molybdenum [Im-3m], CTB on (112), 3% compressive strain normal to the plane, including the work done against the constant normal stress
functional: PBEsol on r2SCAN geometries
remark: not checked against measurements
fault energy per unit area: 683 mJ/m²